Computed values

## the reaction cyclo[CH(SiH)CHCHCHCH]* → (Cp)* + SiH* on Si-terminated tetragonal MoSi2(112)
rev-vdW-DF2 results
remark: not checked against measurements; the surface itself rearranges
reaction energy with each species adsorbed separately: 0.24 eV